First-principles data

transition-state theory on optB88-vdW//r²SCAN+rVV10 gives 1-hexyne adsorbed on bare Cu(111) (0.88 nm² cell, gas at 10 Pa) (remark: not checked against measurements) a log₁₀ of the equilibrium fractional surface coverage of the undissociated molecule at 250 °C, reactions excluded of -0.7.